compound  case  method  remark  ¹⁷O quadrupole coupling C_Q (eQV_zz/h) [MHz]
glassy InGaZnO4  O atom (bonded to 2 Ga and 1 Zn at 1.84 to 1.93 Å), defect-free, quenched sample 4  HSE06 on r²SCAN geometries  such values missed their lab check; a learned potential made the glass  3.85